Calculated properties

## Li2PtSb (331) (F-43m, cubic)
r²SCAN+rVV10 results
γ_surf: 0.92 J/m²

## ScPd5Sb (001) (P4/mmm, tetragonal)
DFT-r2SCAN results
γ_surf: 1.22 J/m²

## BaAu2Zn2 (103) (I4/mmm, tetragonal)
r²SCAN+rVV10 results
γ_surf: 0.86 J/m²

## aluminate sodalite Ca4Al6O12Te (310)
DFT-r2SCAN results
remark: perhaps lowered by a distortion
γ_surf: 1.43 J/m²

## Ca2SiS4 (calcium thiosilicate) (Pnma, orthorhombic), (100) surface
r²SCAN+rVV10 results
γ_surf: 0.71 J/m²

## Au2SnSe3 (021) (Cc, monoclinic)
r²SCAN+rVV10 results
γ_surf: 0.33 J/m²

## kesterite-type CZTSe (123)
DFT-r2SCAN results
γ_surf: 0.47 J/m²

## C15 ScAl2 (331) (Fd-3m, cubic)
r²SCAN+rVV10 results
γ_surf: 1.70 J/m²

## Ag2In2Te3S (20-1) (C2, monoclinic)
r²SCAN+rVV10 results
γ_surf: 0.44 J/m²

## Zn2Sn2As3P (310) (C2, monoclinic)
DFT-r2SCAN results
γ_surf: 0.78 J/m²

## C15 ZrMo2 (210)
DFT-r2SCAN results
γ_surf: 2.85 J/m²

## LaPO (Cmcm), (130) surface
DFT-r2SCAN results
γ_surf: 0.71 J/m²